First-principles data

HSE06 hybrid DFT run on C (Fd-3m), Y on C's site, charge +2, spin 3/2, about C3v symmetry (remark: such values missed their lab check; the ground state is unsure; not corrected for spin contamination) finished: DSS = 1930 MHz, magnitude of the zero-field splitting parameter E (spin-spin contribution only) = 0.00 MHz